First-principles data

Within r²SCAN, monoclinic Sr3UZr2N6 in No. 12 is found to have a phonon contribution to the Helmholtz free energy (T = 50 K) of 52 meV per atom, a phonon contribution to the Helmholtz free energy (T = 100 K) of 50 meV per atom, a phonon contribution to the Helmholtz free energy (T = 200 K) of 39 meV per atom, a phonon contribution to the Helmholtz free energy (T = 298 K) of 19 meV per atom, a phonon contribution to the Helmholtz free energy (T = 600 K) of -81 meV per atom and a phonon contribution to the Helmholtz free energy (T = 1000 K) of -271 meV per atom.